Computed values

With r2SCAN, we obtain for Rh2CeNa3S6 (space group C2/m) a calculated band gap of 0.0 eV.
With r2SCAN, we obtain for GaZrFe2 (space group Pmma) an electric field gradient V_zz at Zr of -6.15 ×10²¹ V/m², a η of the EFG at Zr of 1, a modulus of the zirconium nuclear quadrupole coupling e²Qq/h of 26.2 MHz, a position of the highest-frequency peak in the zirconium NQR spectrum of 6.92 MHz, an electric field gradient V_zz at Ga of 6.51 ×10²¹ V/m² and a η of the EFG at Ga of 0.56.
Calculations on NiY2La (space group P4/mmm) with r2SCAN yield a volume-normalized absorption cross section of a small nanosphere in water (400–700 nm) of 22 μm²/μm³ and a volume-normalized absorption cross section of a small nanosphere in water (700–1350 nm) of 5.0 μm²/μm³.
Calculations on ordered Hf0.5Zr0.5Mn2 (space group P6_3mc) with r2SCAN yield a density of states at the Fermi level with spin-orbit coupling of 0.50 per eV per atom and an atomization energy per atom with SOC of 4.27 eV/atom.